According to PET-OMat-S (machine-learned potential), Co_{Ni} in Ni4Ta5P4 (P-1) (1/8 substitution) has an energy of substitution of 0.10 eV.